Computed values

Q: What does scalar-relativistic r2SCAN give for an isolated pair of neutral H and I atoms (lowest electronic state found, spin-unrestricted)?
A: The ⟨S²⟩ value at R = 0.25 Å is 0.00, the ⟨S²⟩ value at R = 0.3 Å is 0.00, the ⟨S²⟩ value at R = 0.35 Å is 0.00, the ⟨S²⟩ value at R = 0.4 Å is 0.00, the ⟨S²⟩ value at R = 0.45 Å is 0.00 and the ⟨S²⟩ value at R = 0.5 Å is 0.00.

Q: What does scalar-relativistic r2SCAN give for the oxygen–iron neutral-atom pair in isolation (unrestricted formalism, lowest electronic state obtained)?
A: The ⟨S²⟩ value at R = 0.9 Å is 0.00, the ⟨S²⟩ value at R = 1 Å is 0.00, the ⟨S²⟩ value at R = 1.1 Å is 6.00, the ⟨S²⟩ value at R = 1.2 Å is 6.01, the ⟨S²⟩ value at R = 1.3 Å is 6.01 and the ⟨S²⟩ value at R = 1.4 Å is 6.01.

Task: estimate the scalar-relativistic r2SCAN result for the chlorine–rubidium neutral-atom pair in isolation (unrestricted formalism, lowest electronic state obtained).
Answer: ⟨S²⟩ value at R = 0.5 Å 2.01, ⟨S²⟩ value at R = 0.6 Å 2.01, ⟨S²⟩ value at R = 0.7 Å 2.00, ⟨S²⟩ value at R = 0.8 Å 2.00, ⟨S²⟩ value at R = 0.9 Å 2.00 and ⟨S²⟩ value at R = 1 Å 2.00

Q: What does scalar-relativistic r2SCAN give for the gallium–cadmium neutral-atom pair in isolation (unrestricted formalism, lowest electronic state obtained)?
A: The ⟨S²⟩ value at R = 1.3 Å is 3.76, the ⟨S²⟩ value at R = 1.4 Å is 3.76, the ⟨S²⟩ value at R = 1.5 Å is 0.76, the ⟨S²⟩ value at R = 1.6 Å is 0.76, the ⟨S²⟩ value at R = 1.8 Å is 0.76 and the ⟨S²⟩ value at R = 2 Å is 0.76.